Relaxed structures from a DFT study of an O vacancy near the interface of amorphous La2O3 on amorphous SiO2

They can include metastable forms and reference structures, such as a clean host or a free molecule. Learned potentials proposed many of the starting structures, and made any amorphous part.

A periodic cell (La36O123Si35, charge -1, net moment 1 μB), relaxed in r2SCAN:
194
Lattice="11 0 0 0 11 0 0 0 26.0342" pbc="T T T"
Si 1.326 3.888 0.075
O 4.659 5.803 0.169
O 5.858 8.134 0.204
La 1.33 0.841 0.432
O 0.851 8.194 0.393
O 7.356 10.966 0.577
La 8.648 2.937 0.687
O 9.951 0.378 0.758
O 2.712 3.376 0.824
O 0.082 3.282 0.916
La 10.262 6.415 0.863
O 3.083 10.533 1.039
La 2.755 6.985 1.374
O 6.102 3.249 1.494
O 8.725 4.972 2.112
La 7.206 8.983 2.39
O 5.404 10.521 2.488
O 0.832 6.048 2.583
O 9.492 8.295 2.584
La 6.425 5.303 2.737
O 8.611 2.037 2.787
O 1.288 0.898 2.905
O 4.059 5.712 2.953
La 10.039 0.015 3.24
La 2.715 3.787 3.299
La 6.363 1.505 3.389
O 2.674 8.277 3.357
La 3.163 10.603 3.424
O 6.371 7.489 3.983
O 4.069 2.178 4.062
La 9.662 3.897 4.101
La 0.176 7.569 4.187
O 7.913 10.297 4.335
O 6.957 4.025 4.51
O 1.003 3.62 4.849
La 3.997 7.14 4.936
O 0.293 9.842 4.924
O 10.097 1.651 4.992
O 3.582 4.907 5.611
O 10.013 5.751 5.587
O 6.281 1.383 5.76
La 1.214 1.464 5.753
La 7.408 8.544 6.005
O 3.008 10.663 5.951
O 1.803 7.336 6.078
La 5.339 3.464 6.153
La 8.452 0.992 6.426
La 1.438 5.091 6.731
O 5.257 8.178 6.833
La 1.314 9.412 7.05
O 8.726 3.082 7.566
O 7.375 10.289 7.618
La 4.862 10.573 7.634
O 10.584 0.164 7.713
O 1.508 2.752 7.708
La 8.812 5.591 7.714
O 8.879 7.913 7.718
O 6.274 4.956 8.039
O 5.009 2.02 8.289
O 10.917 5.212 8.577
O 2.798 9.972 8.661
O 2.913 5.4 8.846
La 4.848 6.794 9.012
La 9.288 9.79 9.123
La 10.567 2.782 9.16
La 7.014 2.967 9.248
La 3.167 2.953 9.379
O 5.181 9.149 9.8
O 8.863 1.35 10.026
O 8.585 4.525 10.116
La 1.162 6.08 10.421
O 0.078 8.488 10.469
O 1.149 3.66 10.731
O 2.68 1.227 10.941
La 2.934 9.842 10.875
O 6.142 6.566 11.082
O 3.197 7.286 11.12
O 8.51 9.813 11.393
O 6.536 2.454 11.57
O 4.161 3.814 11.558
La 6.395 8.842 11.677
La 8.049 5.342 12.109
La 8.51 1.141 12.212
Si 5.398 3.201 12.436
O 4.955 10.576 12.486
La 2.008 2.589 12.592
La 10.294 8.742 12.62
O 10.68 6.253 12.654
La 4.244 6.112 12.782
O 0.011 1.458 13
O 1.564 9.711 13.029
O 8.853 3.362 13.233
O 6.013 4.479 13.205
O 1.957 5.051 13.236
O 8.193 7.598 13.346
O 4.67 2.107 13.439
Si 4.78 0.501 13.775
Si 0.579 5.628 13.854
O 5.687 7.711 13.872
O 9.494 10.689 13.995
O 3.315 0.244 14.443
Si 10.59 0.782 14.427
Si 2.052 10.212 14.47
Si 7.138 7.744 14.583
Si 9.452 3.487 14.719
O 10.744 4.5 14.695
O 6.05 0.34 14.795
O 0.959 6.845 14.931
O 0.866 0.086 15.19
O 9.947 2.038 15.291
O 2.538 8.914 15.325
O 3.533 6.38 15.434
O 7.374 9.141 15.381
O 8.26 4.08 15.668
O 7.415 6.569 15.674
Si 2.242 7.394 15.753
Si 6.718 10.467 16.009
O 5.625 4.766 16.201
Si 7.231 5.126 16.353
Si 4.223 5.439 16.625
O 7.828 0.322 16.821
O 3.078 4.344 16.977
O 5.54 10.078 17.037
O 2.112 7.41 17.368
O 0.959 2.877 17.758
O 7.605 5.154 17.94
O 4.47 6.434 17.881
Si 8.263 1.107 18.169
O 9.88 1.305 18.206
O 7.566 2.578 18.184
Si 2.354 3.561 18.202
Si 3.34 7.471 18.45
Si 5.251 9.87 18.616
O 3.413 2.438 18.663
O 3.943 8.928 18.666
Si 10.743 2.543 18.792
O 9.752 3.829 18.92
Si 8.129 3.936 18.872
O 4.847 0.305 19.256
O 1.917 4.564 19.406
O 6.53 9.241 19.377
O 7.814 0.42 19.544
Si 3.773 1.351 19.806
O 2.817 6.959 19.861
O 2.436 0.571 20.268
O 0.377 2.207 20.253
O 7.583 4.094 20.383
O 9.06 9.254 20.353
Si 7.576 10.043 20.417
Si 2.489 5.549 20.553
O 4.393 2.2 21.043
Si 1.118 1.032 21.102
O 3.852 4.847 21.059
O 0.396 8.238 21.246
O 0.081 10.827 21.225
Si 10.297 9.427 21.39
O 1.502 5.933 21.784
Si 4.397 3.58 21.877
Si 7.449 3.85 21.967
Si 1.366 7.488 22.305
O 2.891 8.095 22.349
O 8.029 2.408 22.441
O 5.878 3.909 22.386
O 1.663 1.583 22.525
Si 6.232 9.987 22.52
O 8.163 5.048 22.764
O 9.707 9.387 22.885
O 3.482 3.414 23.21
O 6.449 0.44 23.342
O 7.176 8.897 23.393
O 4.763 9.662 23.492
Si 3.88 8.317 23.601
Si 7.519 1.577 23.756
Si 2.462 2.237 23.769
O 0.817 7.702 23.809
O 4.865 7.067 23.892
Si 8.687 8.681 23.889
O 9.002 7.115 24.109
Si 8.327 5.646 24.255
O 8.786 0.873 24.524
O 1.335 2.979 24.692
O 1.02 10.286 24.748
O 3.393 1.382 24.773
O 6.871 2.577 24.834
O 6.878 5.858 25
O 3 8.495 24.983
Si 1.314 8.759 24.997
O 9.232 4.804 25.246
Si 5.59 6.81 25.344
O 8.95 9.307 25.368
La 4.87 3.523 25.666
Si 8.77 10.858 25.835
O 1.336 5.466 25.914
La 4.932 10.498 25.926

A periodic cell (La36O123Si35), relaxed in r2SCAN:
194
Lattice="11 0 0 0 11 0 0 0 26.0342" pbc="T T T"
La 4.907 10.503 0.014
Si 1.347 3.896 0.076
O 5.739 8.164 0.197
O 1.078 8.227 0.262
La 1.33 0.869 0.47
O 7.378 10.943 0.575
La 8.684 2.989 0.731
O 9.96 0.442 0.792
O 2.734 3.385 0.83
La 10.334 6.492 0.848
O 0.11 3.278 0.92
O 3.039 10.466 1.068
La 2.818 7.022 1.385
O 6.129 3.316 1.503
O 8.801 5.014 2.136
La 7.251 9.004 2.422
O 5.398 10.563 2.425
O 9.548 8.33 2.541
O 0.89 6.126 2.553
O 8.623 2.068 2.817
La 6.508 5.336 2.795
O 1.309 0.911 2.93
O 4.135 5.728 2.912
La 10.061 0.038 3.27
La 2.768 3.812 3.316
La 6.38 1.535 3.405
O 2.729 8.292 3.389
La 3.17 10.616 3.465
O 6.414 7.52 4.004
O 4.085 2.17 4.06
La 9.698 3.91 4.14
La 0.206 7.577 4.206
O 7.915 10.299 4.313
O 6.995 4.056 4.548
O 1.035 3.644 4.85
O 0.309 9.842 4.926
O 10.125 1.662 5.018
La 4.031 7.146 4.954
O 3.61 4.91 5.587
O 10.044 5.771 5.602
O 6.327 1.418 5.746
La 1.249 1.484 5.769
La 7.423 8.556 6.046
O 3.016 10.675 5.976
O 1.831 7.342 6.083
La 5.365 3.478 6.19
La 8.477 1.005 6.457
La 1.464 5.101 6.752
O 5.273 8.181 6.849
La 1.319 9.415 7.069
O 8.738 3.087 7.579
O 7.383 10.299 7.634
O 10.602 0.17 7.733
O 1.53 2.759 7.714
La 8.825 5.591 7.739
O 8.89 7.917 7.748
La 4.866 10.558 7.684
O 6.282 4.952 8.052
O 5.026 2.016 8.295
O 10.93 5.207 8.586
O 2.801 9.944 8.678
O 2.925 5.387 8.852
La 4.851 6.789 9.036
La 10.584 2.769 9.167
La 9.305 9.793 9.155
La 7.028 2.961 9.272
La 3.18 2.94 9.397
O 5.182 9.143 9.815
O 8.873 1.341 10.035
O 8.588 4.525 10.129
La 1.161 6.062 10.439
O 0.096 8.501 10.499
O 1.154 3.641 10.733
O 2.671 1.207 10.946
La 2.903 9.817 10.898
O 6.134 6.559 11.104
O 3.192 7.27 11.13
O 8.508 9.8 11.412
O 6.532 2.433 11.586
O 4.158 3.793 11.578
La 6.385 8.836 11.701
La 8.048 5.334 12.128
La 8.516 1.131 12.226
Si 5.397 3.181 12.455
O 4.927 10.551 12.517
La 2.003 2.566 12.601
O 10.627 6.215 12.634
La 10.284 8.727 12.647
La 4.237 6.09 12.789
O 0.004 1.449 13.038
O 1.541 9.713 13.046
O 6.01 4.462 13.221
O 1.915 5.032 13.221
O 8.835 3.342 13.257
O 8.175 7.593 13.375
O 4.668 2.089 13.46
Si 4.756 0.483 13.799
Si 0.535 5.605 13.836
O 5.664 7.695 13.895
O 9.474 10.68 14.021
O 3.288 0.245 14.467
Si 10.574 0.767 14.459
Si 2.032 10.203 14.49
Si 7.113 7.721 14.606
Si 9.429 3.467 14.743
O 10.708 4.499 14.715
O 6.015 0.312 14.835
O 0.915 6.857 14.875
O 0.843 0.059 15.226
O 9.931 2.023 15.327
O 2.534 8.892 15.32
O 3.477 6.334 15.411
O 7.345 9.108 15.432
O 8.225 4.036 15.696
O 7.384 6.533 15.685
Si 2.199 7.37 15.713
Si 6.672 10.43 16.039
O 5.579 4.732 16.197
Si 7.187 5.089 16.355
Si 4.173 5.404 16.607
O 7.758 0.28 16.895
O 3.029 4.312 16.984
O 5.479 10.027 17.057
O 2.034 7.367 17.325
O 0.928 2.795 17.775
O 4.417 6.424 17.845
O 7.548 5.117 17.947
Si 8.202 1.073 18.228
Si 2.333 3.482 18.191
O 9.816 1.254 18.284
O 7.507 2.536 18.281
Si 3.251 7.419 18.409
O 3.414 2.355 18.598
Si 5.14 9.808 18.612
O 3.828 8.886 18.667
Si 10.704 2.508 18.812
O 9.724 3.804 18.89
Si 8.101 3.923 18.888
O 4.809 0.224 19.323
O 1.918 4.428 19.449
O 6.399 9.134 19.41
O 7.734 0.343 19.599
Si 3.743 1.325 19.797
O 2.717 6.866 19.795
O 2.395 0.573 20.267
O 0.319 2.198 20.288
O 7.605 4.13 20.409
Si 7.478 9.934 20.354
Si 2.459 5.477 20.55
O 8.952 9.221 20.457
O 4.381 2.199 21.005
Si 1.083 1.025 21.113
O 3.848 4.848 21.086
O 0.327 8.195 21.202
O 0.049 10.801 21.179
Si 10.278 9.41 21.399
O 1.467 5.898 21.768
Si 4.396 3.56 21.873
Si 7.459 3.887 21.989
O 2.901 8.06 22.132
Si 1.373 7.475 22.222
O 5.881 3.875 22.384
O 1.644 1.545 22.541
O 8.095 2.47 22.478
Si 6.466 10.047 22.536
O 4.89 9.64 22.686
O 8.125 5.109 22.789
O 9.727 9.43 22.906
O 3.489 3.361 23.204
O 6.511 0.508 23.259
Si 3.961 8.437 23.277
O 7.247 8.992 23.516
O 0.928 7.798 23.734
Si 7.574 1.634 23.783
Si 2.465 2.196 23.781
O 4.948 7.252 23.756
Si 8.782 8.711 23.966
O 9.055 7.141 24.113
Si 8.313 5.698 24.28
O 8.804 0.857 24.526
O 3.151 8.885 24.634
O 1.359 2.965 24.704
O 0.964 10.39 24.727
O 3.406 1.341 24.782
O 6.892 2.591 24.862
Si 1.441 8.895 24.881
O 6.866 5.977 24.997
O 9.201 4.855 25.279
Si 5.527 6.887 25.252
O 9.058 9.319 25.436
La 4.872 3.551 25.69
O 1.338 5.469 25.905
Si 8.806 10.88 25.868
O 4.52 5.848 25.963

A periodic cell (La36O123Si35, charge -2), relaxed in r2SCAN:
194
Lattice="11 0 0 0 11 0 0 0 26.0342" pbc="T T T"
Si 1.37 3.907 0.068
La 4.901 10.505 0.079
O 5.711 8.155 0.222
O 1.103 8.243 0.289
La 1.32 0.897 0.487
O 7.37 10.922 0.567
O 9.952 0.459 0.796
La 8.708 3.005 0.787
O 2.73 3.352 0.835
O 0.121 3.283 0.879
La 10.349 6.491 0.91
O 3.02 10.519 1.083
La 2.859 7.034 1.446
O 6.158 3.29 1.482
O 8.821 4.954 2.209
O 5.387 10.593 2.428
O 9.446 8.216 2.469
La 7.181 8.979 2.503
O 0.902 6.235 2.616
O 8.6 2.02 2.83
La 6.481 5.332 2.779
O 1.261 0.953 2.891
O 4.1 5.62 2.913
La 10.057 0.009 3.284
O 3.128 8.347 3.317
La 6.349 1.552 3.404
La 2.647 3.756 3.375
La 3.11 10.651 3.533
O 4.059 2.146 4.039
O 6.426 7.436 4.031
La 9.495 3.782 4.349
La 10.89 7.455 4.298
O 7.937 10.151 4.39
O 6.889 4.005 4.489
O 0.388 9.739 4.745
O 0.895 3.597 4.915
La 4.019 7.08 4.975
O 10.036 1.515 5.058
O 3.524 4.799 5.569
O 9.805 5.736 5.615
O 6.401 1.431 5.708
La 1.161 1.405 5.946
O 1.739 7.227 5.899
O 2.92 10.738 6.019
La 7.489 8.465 6.119
La 5.297 3.415 6.181
La 8.453 0.917 6.579
La 1.432 5.049 6.76
O 5.237 8.126 6.845
La 1.05 9.209 7.001
O 9.583 8.227 7.252
O 8.761 3.142 7.47
O 10.693 0.264 7.688
O 7.322 10.16 7.655
La 4.745 10.401 7.705
O 1.505 2.776 7.785
La 8.825 5.694 7.861
O 6.192 4.892 8.03
O 4.956 1.943 8.236
O 2.728 9.363 8.482
O 10.896 5.228 8.574
O 2.886 5.359 8.811
La 4.793 6.79 9.025
La 10.513 2.764 9.212
La 6.99 2.933 9.18
La 9.339 9.701 9.192
La 3.194 2.962 9.393
O 8.719 1.319 9.915
O 5.018 9.24 9.894
O 8.634 4.395 10.053
La 1.1 6.027 10.442
O 0.246 8.737 10.414
O 1.158 3.639 10.728
La 2.568 9.65 10.698
O 2.655 1.136 10.843
O 5.872 6.47 11.146
O 3.022 7.241 11.116
O 8.594 9.9 11.44
O 6.525 2.712 11.522
La 6.464 8.796 11.545
O 4.06 3.803 11.656
La 7.964 5.373 11.963
La 8.349 1.112 12.179
La 2.022 2.499 12.544
Si 5.375 3.298 12.487
O 10.706 6.244 12.634
La 10.212 8.706 12.615
O 6.088 10.972 12.666
O 10.897 1.516 12.784
La 4.166 6.151 12.795
O 1.496 9.564 12.966
O 8.788 3.42 13.217
O 5.932 4.571 13.297
O 1.901 4.941 13.347
O 8.136 7.564 13.39
O 4.764 2.136 13.504
Si 5.111 0.557 13.776
Si 0.545 5.626 13.877
O 5.613 7.801 13.852
O 3.618 10.885 13.851
O 9.686 10.644 14.075
Si 2.183 10.212 14.242
Si 10.689 0.866 14.262
Si 7.05 7.757 14.577
Si 9.396 3.53 14.687
O 1.212 0.422 14.824
O 10.607 4.632 14.773
O 0.955 6.903 14.896
O 5.872 0.452 15.217
O 10.027 2.088 15.186
O 2.514 9.017 15.311
O 7.306 9.162 15.391
O 3.496 6.439 15.471
O 8.175 4.027 15.69
O 7.278 6.573 15.698
Si 2.213 7.486 15.717
Si 6.628 10.388 16.165
O 5.535 4.748 16.269
Si 7.153 5.105 16.338
Si 4.15 5.47 16.648
O 2.977 4.4 17.03
O 7.731 0.169 17.07
O 5.49 9.807 17.168
O 2.048 7.531 17.334
O 0.937 2.783 17.797
O 7.551 5.116 17.936
O 4.382 6.469 17.913
Si 2.335 3.489 18.202
Si 8.2 1.058 18.318
O 9.815 1.249 18.305
O 7.509 2.525 18.32
O 3.446 2.362 18.536
Si 3.212 7.461 18.465
Si 5.15 9.766 18.728
Si 10.703 2.505 18.823
O 9.732 3.807 18.879
Si 8.107 3.932 18.881
O 3.822 8.878 18.892
O 4.842 0.247 19.314
O 1.929 4.347 19.528
O 6.421 9.149 19.545
O 7.771 0.388 19.735
Si 3.774 1.359 19.761
O 2.57 6.836 19.776
O 2.419 0.623 20.238
O 0.294 2.185 20.308
O 7.643 4.152 20.413
O 8.987 9.227 20.482
Si 7.517 9.959 20.451
Si 2.441 5.461 20.579
O 4.405 2.261 20.949
Si 1.109 1.031 21.112
O 3.877 4.913 21.084
O 0.334 8.166 21.241
O 0.118 10.771 21.18
Si 10.311 9.404 21.428
O 1.473 5.87 21.823
Si 4.419 3.602 21.852
Si 7.486 3.891 21.992
O 2.918 8.035 22.143
Si 1.387 7.455 22.262
O 5.904 3.902 22.362
O 1.672 1.55 22.533
O 8.096 2.459 22.472
Si 6.482 10.062 22.598
O 4.908 9.626 22.68
O 8.157 5.099 22.806
O 9.738 9.459 22.921
O 3.503 3.379 23.164
O 6.487 0.531 23.297
Si 3.974 8.435 23.292
O 7.261 9.013 23.579
Si 7.578 1.647 23.801
Si 2.49 2.219 23.771
O 4.954 7.248 23.77
O 0.948 7.796 23.766
Si 8.808 8.723 23.99
O 9.082 7.151 24.073
Si 8.34 5.714 24.293
O 8.799 0.841 24.522
O 3.164 8.901 24.637
O 1.389 3.01 24.671
O 0.975 10.394 24.721
O 3.433 1.368 24.763
O 6.921 2.637 24.857
Si 1.457 8.907 24.911
O 6.898 6.022 24.997
O 9.219 4.882 25.303
Si 5.534 6.884 25.269
O 9.1 9.321 25.452
La 4.868 3.524 25.729
O 1.374 5.481 25.937
Si 8.803 10.878 25.883
O 4.548 5.823 25.97

A periodic cell (La36O123Si35, charge -1, net moment 1 μB), relaxed in r2SCAN:
194
Lattice="11 0 0 0 11 0 0 0 26.0342" pbc="T T T"
Si 1.332 3.923 0.039
La 4.899 10.544 0.065
O 5.724 8.105 0.316
O 1.067 8.222 0.25
La 1.396 0.887 0.492
O 7.437 10.907 0.633
O 10.008 0.46 0.785
La 8.701 3.022 0.75
O 2.692 3.395 0.813
O 0.1 3.323 0.901
La 10.373 6.491 0.851
O 3.008 10.325 1.099
La 2.875 7.109 1.358
O 6.279 3.45 1.507
O 8.856 5.029 2.182
O 0.974 6.155 2.534
O 9.587 8.328 2.527
La 7.264 9.026 2.466
O 5.414 10.502 2.534
La 6.518 5.437 2.734
O 8.586 2.049 2.849
O 1.331 0.945 2.938
O 4.141 5.776 2.927
La 6.274 1.641 3.242
La 10.075 0.054 3.254
La 2.705 3.923 3.264
O 2.723 8.3 3.41
La 3.179 10.587 3.464
O 6.409 7.555 4.053
O 4.015 2.309 4.152
La 9.594 3.925 4.204
La 0.226 7.592 4.176
O 8.036 10.195 4.428
O 6.962 4.165 4.522
O 0.99 3.731 4.813
O 0.379 9.869 4.873
O 10.174 1.662 5.014
La 4.033 7.165 4.972
O 6.365 1.478 5.597
La 1.335 1.55 5.635
O 3.572 4.973 5.617
O 9.994 5.821 5.63
O 3.046 10.685 5.994
La 5.323 3.47 6.107
O 1.802 7.374 6.098
La 7.439 8.502 6.075
La 8.439 0.963 6.351
La 1.434 5.136 6.738
O 5.269 8.15 6.9
La 1.293 9.47 7.038
O 8.732 3.063 7.548
O 1.563 2.752 7.646
O 7.369 10.307 7.624
La 4.846 10.505 7.711
O 10.58 0.185 7.781
La 8.803 5.582 7.771
O 8.869 7.904 7.843
O 6.252 4.937 8.075
O 5.029 1.985 8.25
O 10.911 5.167 8.586
O 2.787 9.858 8.676
O 2.899 5.367 8.867
La 4.835 6.759 9.024
La 10.597 2.671 9.057
La 7.02 2.932 9.227
La 9.275 9.816 9.166
La 3.184 2.923 9.346
O 5.164 9.122 9.833
O 8.885 1.334 10.044
O 8.531 4.532 10.121
La 1.137 6.002 10.433
O 0.118 8.542 10.547
O 1.136 3.59 10.687
O 2.652 1.168 10.887
La 2.825 9.757 10.891
O 6.097 6.548 11.127
O 3.152 7.238 11.153
O 8.477 9.801 11.433
O 6.511 2.396 11.56
O 4.138 3.762 11.553
La 6.351 8.827 11.71
La 8.017 5.32 12.114
La 8.515 1.135 12.221
Si 5.377 3.146 12.428
La 1.987 2.527 12.542
O 4.855 10.498 12.545
O 10.604 6.196 12.631
La 10.263 8.721 12.654
La 4.22 6.06 12.78
O 10.992 1.446 13.065
O 1.509 9.727 13.072
O 5.987 4.421 13.207
O 1.882 4.992 13.216
O 8.813 3.338 13.27
O 4.643 2.056 13.435
O 8.155 7.573 13.384
Si 4.715 0.459 13.807
Si 0.512 5.585 13.831
O 5.642 7.665 13.912
O 9.45 10.681 14.039
O 3.255 0.253 14.504
Si 10.551 0.764 14.481
Si 2.002 10.207 14.515
Si 7.094 7.703 14.611
O 10.674 4.506 14.735
O 5.979 0.293 14.841
Si 9.405 3.465 14.754
O 0.903 6.846 14.862
O 0.81 0.051 15.262
O 9.909 2.024 15.345
O 2.509 8.889 15.335
O 3.457 6.327 15.407
O 7.326 9.096 15.431
O 8.198 4.024 15.712
O 7.372 6.527 15.706
Si 2.179 7.362 15.71
Si 6.646 10.414 16.039
O 5.557 4.726 16.192
Si 7.164 5.08 16.365
Si 4.155 5.404 16.602
O 7.724 0.275 16.894
O 3.011 4.316 16.988
O 5.463 9.996 17.064
O 2.015 7.352 17.324
O 0.913 2.799 17.758
O 4.405 6.426 17.837
O 7.507 5.1 17.961
Si 8.18 1.058 18.23
Si 2.32 3.474 18.189
O 9.794 1.25 18.259
O 7.479 2.519 18.304
Si 3.233 7.408 18.409
O 3.399 2.336 18.57
Si 5.124 9.791 18.62
O 3.806 8.875 18.677
Si 10.681 2.505 18.783
O 9.703 3.802 18.855
Si 8.079 3.911 18.896
O 4.793 0.213 19.317
O 6.381 9.119 19.423
O 1.919 4.403 19.462
O 7.735 0.313 19.598
Si 3.726 1.317 19.782
O 2.701 6.846 19.79
O 2.372 0.573 20.246
O 0.289 2.196 20.259
O 7.621 4.123 20.425
Si 7.472 9.91 20.366
O 8.945 9.185 20.451
Si 2.454 5.462 20.561
O 4.363 2.198 20.98
Si 1.053 1.024 21.085
O 3.847 4.844 21.095
O 0.025 10.794 21.127
O 0.349 8.198 21.195
Si 10.277 9.397 21.386
O 1.455 5.89 21.77
Si 4.388 3.543 21.876
Si 7.462 3.866 22.006
Si 1.383 7.471 22.229
O 2.931 8.008 22.154
O 5.88 3.835 22.372
O 1.592 1.556 22.509
O 8.112 2.449 22.477
Si 6.473 10.035 22.558
O 4.902 9.605 22.69
O 8.107 5.094 22.809
O 9.731 9.447 22.89
O 3.473 3.33 23.19
O 6.512 0.506 23.258
Si 3.973 8.415 23.314
O 7.266 8.996 23.54
O 0.918 7.825 23.724
Si 7.594 1.616 23.792
Si 2.421 2.187 23.759
O 4.952 7.249 23.841
Si 8.809 8.712 23.966
O 9.093 7.14 24.055
Si 8.335 5.712 24.286
O 8.809 0.814 24.526
O 3.132 8.893 24.634
O 3.329 1.292 24.741
O 1.329 2.981 24.674
O 0.95 10.407 24.743
O 6.943 2.595 24.863
Si 1.43 8.915 24.883
O 6.928 6.039 25.037
O 9.234 4.871 25.276
Si 5.542 6.85 25.332
O 9.101 9.305 25.437
La 4.864 3.39 25.755
O 1.347 5.495 25.862
Si 8.846 10.866 25.889
O 4.566 5.773 26.022

A periodic cell (La36O123Si35, charge -1, net moment 1 μB), relaxed in r2SCAN:
194
Lattice="11 0 0 0 11 0 0 0 26.0342" pbc="T T T"
Si 1.318 3.882 0.064
O 5.811 8.076 0.296
O 0.916 8.21 0.381
La 1.309 0.848 0.451
O 7.34 10.889 0.568
La 8.646 2.947 0.71
O 9.916 0.433 0.763
O 2.705 3.372 0.814
La 10.294 6.445 0.848
O 0.078 3.269 0.905
O 3.05 10.529 1.077
La 2.792 7.016 1.318
O 6.117 3.298 1.493
O 8.762 4.982 2.127
La 7.188 8.988 2.396
O 5.396 10.509 2.538
O 0.861 6.065 2.562
O 9.508 8.331 2.587
O 8.59 2.042 2.804
La 6.472 5.326 2.763
O 1.271 0.906 2.928
O 4.106 5.732 2.894
La 10.028 0.013 3.249
La 2.731 3.834 3.283
La 6.339 1.515 3.39
O 2.682 8.278 3.357
La 3.148 10.597 3.439
O 6.389 7.493 4.013
O 4.064 2.211 4.069
La 9.676 3.905 4.111
La 0.207 7.579 4.168
O 7.923 10.301 4.366
O 6.973 4.053 4.537
O 1.016 3.645 4.833
La 4.015 7.156 4.919
O 0.311 9.853 4.92
O 10.108 1.661 4.999
O 3.59 4.933 5.579
O 10.031 5.758 5.595
La 1.24 1.483 5.716
O 6.284 1.405 5.752
La 7.421 8.545 6.015
O 3.014 10.676 5.969
O 1.814 7.351 6.076
La 5.336 3.477 6.154
La 8.449 0.994 6.415
La 1.444 5.106 6.723
O 5.263 8.183 6.84
La 1.31 9.424 7.049
O 8.732 3.08 7.575
O 7.38 10.299 7.628
La 4.862 10.565 7.645
O 10.582 0.18 7.737
O 1.53 2.756 7.688
La 8.82 5.591 7.716
O 8.887 7.915 7.74
O 6.271 4.958 8.046
O 5.018 2.021 8.293
O 10.922 5.202 8.572
O 2.806 9.934 8.664
O 2.917 5.397 8.842
La 4.85 6.795 9.009
La 10.582 2.751 9.13
La 9.286 9.8 9.133
La 7.021 2.967 9.251
La 3.174 2.952 9.37
O 5.187 9.14 9.81
O 8.873 1.351 10.04
O 8.575 4.54 10.121
La 1.159 6.067 10.416
O 0.099 8.501 10.491
O 1.148 3.65 10.72
O 2.671 1.215 10.926
La 2.916 9.821 10.877
O 6.135 6.562 11.098
O 3.19 7.274 11.128
O 8.511 9.808 11.408
O 6.535 2.443 11.575
O 4.159 3.803 11.559
La 6.392 8.836 11.687
La 8.046 5.338 12.114
La 8.514 1.137 12.221
Si 5.394 3.189 12.438
O 4.934 10.559 12.49
La 2.002 2.577 12.575
La 10.3 8.738 12.63
O 10.669 6.24 12.65
La 4.241 6.101 12.782
O 0.006 1.453 13.012
O 1.571 9.712 13.05
O 6.007 4.465 13.212
O 1.945 5.035 13.238
O 8.841 3.355 13.251
O 4.661 2.093 13.438
O 8.195 7.594 13.365
Si 4.779 0.489 13.775
Si 0.567 5.616 13.852
O 5.686 7.697 13.892
O 9.498 10.68 14.019
Si 10.593 0.777 14.441
O 3.336 0.224 14.481
Si 2.058 10.209 14.493
Si 7.137 7.73 14.598
Si 9.445 3.48 14.733
O 10.729 4.502 14.706
O 6.078 0.336 14.77
O 0.946 6.841 14.923
O 0.875 0.094 15.206
O 9.948 2.033 15.306
O 3.516 6.366 15.431
O 2.523 8.904 15.354
O 7.367 9.123 15.414
O 8.254 4.057 15.696
O 7.42 6.554 15.691
Si 2.225 7.378 15.755
Si 6.717 10.468 15.999
O 5.616 4.758 16.203
Si 7.223 5.11 16.365
Si 4.22 5.442 16.627
O 7.823 0.31 16.837
O 3.079 4.356 17.013
O 5.51 10.117 17.012
O 2.09 7.372 17.373
O 0.959 2.899 17.788
O 4.482 6.459 17.861
O 7.58 5.129 17.958
Si 8.273 1.095 18.175
O 9.883 1.308 18.211
O 7.549 2.547 18.24
Si 2.364 3.565 18.236
Si 3.328 7.463 18.441
O 3.897 8.941 18.621
Si 5.206 9.869 18.577
O 3.419 2.419 18.655
Si 10.74 2.549 18.809
O 9.734 3.821 18.942
Si 8.111 3.923 18.9
O 4.862 0.284 19.286
O 6.498 9.191 19.306
O 7.856 0.358 19.549
O 1.949 4.547 19.464
Si 3.776 1.342 19.809
O 2.849 6.951 19.864
O 2.434 0.566 20.257
O 0.364 2.196 20.268
Si 7.583 9.941 20.296
O 7.566 4.088 20.409
O 9.048 9.197 20.386
Si 2.537 5.555 20.592
O 4.404 2.192 21.038
Si 1.114 1.01 21.094
O 3.908 4.849 21.071
O 0.076 10.794 21.161
O 0.394 8.187 21.255
Si 10.328 9.388 21.391
O 1.581 5.953 21.836
Si 4.404 3.562 21.89
Si 7.448 3.848 21.997
O 5.006 9.427 22.226
Si 1.417 7.517 22.345
O 5.881 3.863 22.431
O 2.871 8.213 22.354
Si 6.499 9.987 22.415
O 1.646 1.538 22.527
O 8.056 2.416 22.47
O 8.146 5.061 22.779
O 9.736 9.41 22.882
O 6.448 0.44 23.194
O 3.459 3.383 23.195
Si 4.057 8.623 23.424
O 7.268 8.99 23.47
Si 7.506 1.553 23.751
Si 2.451 2.202 23.766
O 4.994 7.316 23.811
O 0.82 7.734 23.828
Si 8.783 8.688 23.939
O 9.018 7.111 24.106
Si 8.297 5.662 24.272
O 8.745 0.79 24.494
O 1.332 2.955 24.688
O 3.392 1.344 24.758
O 6.831 2.499 24.848
O 1.008 10.316 24.766
O 3.062 8.584 24.917
O 6.846 5.897 24.992
Si 1.392 8.796 24.984
O 9.19 4.814 25.267
Si 5.537 6.866 25.274
O 9.052 9.285 25.418
La 4.856 3.534 25.672
O 1.314 5.457 25.898
La 4.856 10.44 25.914
Si 8.765 10.837 25.852
O 4.52 5.817 25.975
